Q: What does r2SCAN meta-GGA give for BaCaCd2Ag2 [P-3m1] (on the lattice of BaCaAu2Ag2)?
A: The ab-plane electron-phonon resistivity at 300 K is 19.88 μΩ-cm, the e-ph resistivity at 300 K (I ∥ c) is 67.29 μΩ-cm, the electron-phonon coupling strength λ is 0.404 and the electronic mean free path at T = 300 K is 6.477 nm.

Q: What does HSE06 hybrid DFT give for BaGa2PbO6 [R-3]?
A: The ρ is 6.228 g/cm³, the average nearest-neighbor distance is 2.053 Å, the a-axis lattice constant is 5.318 Å, the unit cell dimension c is 18.94 Å and the mean distance between the gallium site and the 3 closest atoms is 1.959 Å.